DFT results

Y$_2$Rh$_2$Zn (space group No. 15), (100) surface, thickness t = 19.1 Å
functional: HSE06 hybrid DFT
work function Φ: 3.33 eV

Zn$_2$SiF$_8$ (space group No. 12)
functional: r2SCAN+D3(BJ)
calculated band-gap energy: 5.52 eV

TaSnSe$_2$ (space group No. 187), (11$\bar{2}$0) surface, thickness t = 8.5 Å
functional: r2SCAN-L
work function Φ: 4.19 eV

CrPd$_8$ (space group No. 139)
functional: AM05
electronic density of states near the Fermi level (within about 0.4 eV): 1.377 states/eV per atom
spin polarization ratio near the Fermi energy: 34.22 %
largest local magnetic moment (spin contribution): 2.734 Bohr magnetons